First-principles data

At the HSE06 hybrid DFT level, AlB3P2As2 (P3m1) shows an atomic volume of 14.5 Å³/atom.
According to PET-OMat-S (machine-learned potential), MgW2Si2 (P4/mbm) has an atomic volume of 14.8 Å³/atom.
According to HSE06 hybrid DFT, Sc2HfAg (P4/mmm) has an atomic volume of 21.9 Å³/atom.
According to r2SCAN+SOC, TiAuZnSi (Pmmm) has an atomic volume of 15.1 Å³/atom.